Crystal & Case & Functional & Remark & Shortest interfacial Mo–Si bond, adsorbate Mo to surface Si [Å] & Shortest interfacial N–Si bond, adsorbate N to surface Si [Å] & Longest carbon-carbon bond length in the adsorbate [Å] & Longest Mo–N bond in the adsorbed species [Å] & Longest C–N bond in the adsorbed species [Å] \\
\hline
Mo((CH3)3CN)2(N(CH3)2)2 adsorbed on Si-terminated tetragonal MoSi2(112) precovered with 1.8 (CH3)3CN per nm² & in-plane cell area 1.65 nm² & rev-vdW-DF2 & the surface itself rearranges & 2.55 & 1.78 & 1.54 & 2.23 & 1.50 \\